Simulation summary

tetragonal Nb<sub>3</sub>TiZr<sub>4</sub>Ge<sub>4</sub> [I-42m] by r²SCAN (remark: doubtful) → energy of mixing from ZrTiGe and ZrNbGe in the P4/nmm structure -1.864 meV/atom